Simulation summary

1. GaBNP (C2/m), two-dimensional (2D) nanosheet, layer count 3: HISS+SOC calculated min. direct gap 3.374 eV
2. RbMgIrCl₆ (P312): hybrid DFT (HSE06) calculated min. direct gap 3.893 eV
3. Ba2CdSb2 (Cmc21), (100) surface, 9.7 Å film: hybrid DFT (HSE06) calculated min. direct gap 1.100 eV
4. FrLi₂As (Pmmn): BLYP calculated min. direct gap 0.211 eV
5. InAlTe₃ (010) (Cc), film thickness 6.4 Å: N12-SX calculated min. direct gap 1.881 eV
6. BaTiO₃ (barium titanate) (C2/c): DFT (LDA) calculated min. direct gap 4.157 eV [expt.: BaTiO3 (P4mm): smallest direct gap 3.05 eV (298 K, optical absorption)]
7. IrF₃ (iridium trifluoride) (R3̄c), (112̄0)-oriented surface, film thickness 12.4 Å: rMS-RPBEl calculated min. direct gap 0.370 eV
8. LiTlSe₂ (110) (I4̄2d), film thickness 8.4 Å: vdW-DF3-opt1 calculated min. direct gap 1.255 eV